Crystal	Symmetry	System	Method	N2 dissociation TS energy from a machine-learning potential on structures it optimized [eV]	MLIP molecular adsorption energy of N2 (MLIP-relaxed structures) [eV]	Machine-learned force field (MLFF) energy of side-by-side N2 dissociation products at MLFF-optimized geometries [eV]
Y6FeSb2	Pmm2, No. 25	(001) slab	PET-MAD	-2.40	-3.20	-4.39
GdPd	Cmcm	(130) surface	PET-MAD	0.15	-1.31	0.07